First-principles data

formula & space group & system & method & remark & formation energy [eV/atom] & experiment \\
\hline
monoclinic K2ZrTiO6 & P2/m & 2 + 2 superlattice & rMS-RPBEl & doubtful: it includes the strain energy of another functional's geometry & -2.24 & - \\
rhombohedral Ga2GeTe & R-3m & - & WC & doubtful: it includes the strain energy of another functional's geometry & -0.02 & - \\
orthorhombic Co2C (dicobalt carbide) & Pnnm & - & PET-OMat-S (machine-learned potential) & - & 0.08 & formation enthalpy 16.7 kJ/mol (298 K) \\
monoclinic Pb2Si5Ge5 & Pm & 1 + 1 superlattice & PET-OMat-S (machine-learned potential) & - & 0.18 & - \\
rhombohedral Mo2Ni3Pt3 & R-3m & 2 + 2 superlattice & SevenNet-l3i5 (machine-learned potential) & - & -0.04 & - \\
tetragonal TaNbS & P4mm & 1 + 1 superlattice & DFT-LDA & doubtful: it includes the strain energy of another functional's geometry & -0.79 & - \\
monoclinic HfZrTeSe & Pm & 1 + 1 superlattice & GGA-PBEsol & - & -1.00 & - \\
tetragonal Zr4Mn & I4/m & - & MACE-MPA-0 (machine-learned potential) & - & -0.02 & - \\